DFT results

Q: What does LAK on r²SCAN geometries give for an O atom (bonded to 2 In and 1 Ga; 3.35 Å from the defect) at interstitial H (charge +1; as a hydroxyl; nearest metals Ga at 2.3 Å, Ga at 2.4 Å, Ga at 2.6 Å, Zn at 2.7 Å and In at 2.7 Å) in amorphous In-Ga-Zn oxide (In:Ga:Zn = 2:2:1) (remark: such values missed their lab check; a learned potential made the glass)?
A: The quadrupole coupling C_Q of ¹⁷O is 4.31 MHz.

Task: estimate the DFT-r2SCAN result for a C-on-O substitution in monoclinic hafnium oxide (P2$_1$/c, No. 14) (on the O site with 3 Hf neighbours at a mean 2.08 Å, net spin 0 μB at charge +2 and 1 μB at charge +1, in a metastable form at charge +2) (remark: one charge is never the lowest (negative U); the spin is unsure; a lower electronic state was found; this method missed its lab check).
Answer: transition level above valence band (+2/+1) 1.92 eV and transition level below conduction band (+2/+1) 2.67 eV

Task: estimate the r²SCAN+rVV10 result for SiH4 adsorbed on bare C54-TiSi2(001) (coverage 0.64 per nm², intact) (remark: the thin slab distorts; the surface is metastable, as it has a lower form).
Answer: deformation energy of the surface 0.35 eV, deformation energy of the adsorbate 2.16 eV, interaction energy of the deformed adsorbate and surface -3.53 eV, nonlocal dispersion term of the adsorption energy -0.22 eV, zero-point energy change on adsorption -0.01 eV and highest harmonic wavenumber of the adsorbate 2120 cm-1

Task: estimate the DFT-HSE06 result for interstitial O next to interstitial O in α-quartz SiO2 (P3221) (charge +1, spin 1/2, about C2 symmetry, nucleus: O with 2 Si at 1.64 Å, 2.08 Å from the atom with the most spin, mean of 2 alike).
Answer: principal ¹⁷O hyperfine value (smallest in size) -0.46 MHz, principal ¹⁷O hyperfine value (middle in size) -1.60 MHz, principal ¹⁷O hyperfine value (largest in size) 8.43 MHz and core-polarization part of the isotropic ¹⁷O hyperfine coupling -2.83 MHz

Q: What does RPBE//r²SCAN+rVV10 give for the reaction Zr(hfac)4* → Zr vacancy + Zr(hfac)4(g) at a top Zr atom (originally bonded to already come out onto the surface, 6.4 Å from its site, and has 6 F) on fluorinated monoclinic ZrO2(-111), with 18.0 F per nm² (in a rebuilt form of the surface, 1.33 nm² cell) (remark: not checked against measurements; crowded by its periodic images; the surface has many rebuilt forms, and lower ones may exist; the surface is metastable, as it has a lower form)?
A: The desorption energy of the etch product is -2.92 eV.

Q: What does DFT-r2SCAN give for the N_O substitutional defect near the amorphous SiO$_2$–amorphous InGaZnO$_4$ interface, model 2 (1.5 Å into the amorphous InGaZnO4 from interface 1) (remark: one site in one model; the glass itself may hold the carrier; the same calculation in HSE06 missed its lab check)?
A: The transition level above valence band of amorphous InGaZnO4 (+1/0) is 0.96 eV.

Task: estimate the B2GP-PLYP-D3(BJ)//ωB97X-D3(BJ) result for gas-phase dissociative attachment (e + SiCl$_3$(NH$_3$) → Cl + SiCl$_2$(NH$_3$)⁻, anion made up of weakly associated fragments) (remark: not checked against measurements).
Answer: thermochemical threshold energy at 0 K 1.72 eV

Q: What does r²SCAN+rVV10 give for the reaction [C4H9S]* + AlCl3 → Cl* + [C4H9S]AlCl2 at a full inhibitor layer of butanethiol (bound by BuSH → C4H9S* + ½ H2; 6.1 per nm²) on bare Cu(111) (1.48 nm² cell)?
A: The reacting Al-S distance at the transition state is 3.01 Å, the reacting Al-Cl distance at the transition state is 2.20 Å and the reacting Cl-Cu distance at the transition state is 4.35 Å.

Q: What does r²SCAN-D4//PBE0-D3(BJ) give for the gas-phase reaction Al(CH3CH(CH2)CH3)2Cl → AlH(CH3CH(CH2)CH3)Cl + CH3C(CH2)CH3 (remark: the same calculation in ωB97M-V missed its lab check)?
A: The reaction enthalpy at 298 K is 111.1 kJ/mol.

Task: estimate the r²SCAN+rVV10 result for the etch step *Ta + *OH + HF(g) → *Ta-F + H2O(g) (HF turning OH into H2O) on a-Ta$_2$O$_5$ with 4.7 surface OH sites per nm² (at a site with one Ta that starts bonded to O at 1.88, O at 1.93, O at 1.98, O at 2.01, O at 2.02 and O at 2.14 Å, 1.27 nm² cell) (remark: one patch of a glass that a learned potential made; the surface is metastable, as it has a lower form).
Answer: highest occupied level of the slab (before the step, relative to vacuum) -6.64 eV, lowest unoccupied level of the slab (before the step, relative to vacuum) -2.91 eV, highest occupied level of the slab (after the step, with any gaseous product gone, relative to vacuum) -6.95 eV and lowest unoccupied level of the slab (after the step, with any gaseous product gone, relative to vacuum) -3.27 eV

Task: estimate the one-shot HSE06 on r²SCAN+rVV10 orbitals and geometries result for a Pca2_1 ZrO$_2$ (100) slab in vacuum (6 cation layers) (polar axis c, 1×2 cell, bare, doped with 1 Ge for Zr per 51 Å² cell, dopants in the second cation layer) (remark: the same calculation in r2SCAN+rVV10 missed its lab check; includes the doped film's leaving its phase; includes the doped film's leaving its phase with the dopants in the middle).
Answer: segregation energy from the film's middle (negative if favorable) 0.002 eV per Ge

Task: estimate the RPBE//rev-vdW-DF2 result for *MoO$_2$(C$_2$H$_5$)Cl → *MoO$_2$(C$_2$H$_4$)Cl + *H over Mo(110).
Answer: activation barrier from the adsorbed reactant 0.80 eV

Task: estimate the DFT-r2SCAN result for a near-interface Si dangling bond backed by three O, SiO$_2$ on Si(110) (4.3 Å into the amorphous SiO2 from interface 2, total charge 0, reaction: Si• + HF → Si-F + H) (remark: one path at one site in one model; the released atom ends up bonded, not free; may include a change elsewhere in the stack; not checked against measurements).
Answer: energy of the transition state relative to the neutral dangling bond alone and HF in the gas 0.32 eV and reaction energy from separated reactants to separated products -1.03 eV

Q: What does r²SCAN + T-matrix and Boltzmann transport give for a C-on-As substitution in zinc-blende gallium arsenide (F$\bar{4}$3m, No. 216) (charge -1, no free-carrier scattering) (remark: this method missed its lab check on dopants that give free carriers; the defect's scattering is probably a little low)?
A: The threshold defect concentration (lowering the lattice thermal conductivity at 300 K by 10%) is 2e+19 cm⁻³ and the threshold defect concentration (lowering the lattice thermal conductivity at 300 K by 50%) is 3.8e+20 cm⁻³.

Task: estimate the HSE06-D3(BJ)//r²SCAN+rVV10 result for the reaction MoO2Cl2 → MoO2Cl* + Cl* (dissociative adsorption) on bare hexagonal La2O3(0001) (1.20 nm² cell) (remark: not checked against measurements).
Answer: adsorption energy before reaction (negative if bound) -2.84 eV and reaction energy (from the separated reactants to the product) -3.54 eV

Task: estimate the ωB97M-V//ωB97X-D3(BJ) result for the gas-phase fragmentation of ZnHI⁺ to I⁺ and neutral ZnH (remark: not checked against measurements).
Answer: dissociation energy at 0 K 4.18 eV

Task: estimate the ωB97M-V//ωB97X-D3(BJ) result for gaseous SeMe(NCO) (name: (isocyanato)(methyl)selenium).
Answer: change in the cation's energy on relaxing from the neutral's geometry -0.18 eV

Q: What does r²SCAN + T-matrix and Boltzmann transport give for a Ga-on-Ge substitution in zinc-blende GeSi (ordered model, charge -1, no free-carrier scattering, 1e20 defects/cm³, 300 K, relaxation-time approximation) (remark: this method missed its lab check on dopants that give free carriers; the real, disordered material conducts heat much less well)?
A: The phonon frequency (below which 50% of the heat is carried) is 2.0 THz and the phonon mean free path (below which 50% of the heat is carried) is 850 nm.

Q: What does rev-vdW-DF2 give for the reaction AlH(CH3)2* → AlH(CH3)* + CH3* on Al/Ni-terminated NiAl(110) precovered with 8.5 CO per nm² (0.94 nm² cell) (remark: this method missed its lab check on clean surfaces' barriers)?
A: The activation barrier from the adsorbed reactant is 0.54 eV.

Q: What does r²SCAN-D4//ωB97X-D3(BJ) give for the gas-phase dissociative ionization e⁻ + Hf(NMe2)3(OMe) → Hf(NMe2)2(OMe)⁺ + NMe2 + 2 e⁻ (remark: not checked against measurements)?
A: The thermochemical threshold energy at 0 K is 9.29 eV.

Q: What does CCSD(T)//ωB97X-D3(BJ) give for the vapor-phase oxidative addition (OA) step Rh(CH$_2$CHCH$_2$)(CO) + HCl → RhH(CH$_2$CHCH$_2$)Cl(CO) (remark: the same calculation in ωB97M-V missed its lab check on transition metals' reaction enthalpies)?
A: The reaction enthalpy at 298 K is -101.2 kJ/mol.

Q: What does r²SCAN on HSE06 geometries give for a missing C atom in 4H-silicon carbide (P6$_3$mc, No. 186) (4H polytype, charge +1, spin 1/2, on the quasi-cubic site of C, about Cs symmetry, nucleus: Si with 3 C at 1.86 to 1.91 Å, 3.04 Å from the atom with the most spin)?
A: The net spin on the atom (in its Voronoi cell) is 0.132 electrons.

Task: estimate the rev-vdW-DF2 + harmonic transition-state theory result for outward diffusion of O at the Ru/Si-terminated CsCl-type RuSi(110) surface (1.4 O atoms/nm², from its most stable site up to 2.15 Å deep to that on the surface) (remark: not checked against measurements).
Answer: log10 of the rate constant in s⁻¹ (200 °C) 12.0, log10 of the rate constant in s⁻¹ (300 °C) 12.2 and log10 of the rate constant in s⁻¹ (400 °C) 12.3

Q: What does LAK ΔSCF on r²SCAN geometries give for an O atom (of a hydroxyl; neighbours Zn at 2.08 Å (which has 4 O), In at 2.20 Å (5 O), In at 2.21 Å (6 O); H at 0.975 Å; 0.98 Å from the defect) at interstitial H (charge -1; as a hydroxyl; nearest metals In at 2.5 Å, Zn at 2.5 Å, In at 2.8 Å, Ga at 2.9 Å and In at 3.0 Å) in a-InGaZnO$_4$ (low density, 4.75 g/cc) (remark: a learned potential made the glass; metals trap two of the electrons, and in HSE06 such forms are almost never as stable as charge +1; without the cell's charged background, about 0.2 eV higher per unit of positive charge)?
A: The core-level O 1s binding-energy shift (relative to its element's mean in the defect-free film) is 1.75 eV.